Simulation summary

When a single oxygen vacancy near the interface between (100)-oriented orthorhombic Hf$_{0.5}$Zr$_{0.5}$O$_2$ and the amorphous SiO$_2$ beneath it (3.0 Å into the orthorhombic Hf0.5Zr0.5O2 from interface 1, at a site bonded to 2 Hf + 2 Zr) is calculated with r2SCAN (remark: one site in one model; shallow levels aren't counted; a nearby site is lower; a lower state of another sort isn't counted), the stable charge with the Fermi level at the VBM of orthorhombic Hf0.5Zr0.5O2 is 2 e and the stable charge with the Fermi level at the CBM of orthorhombic Hf0.5Zr0.5O2 is -2 e.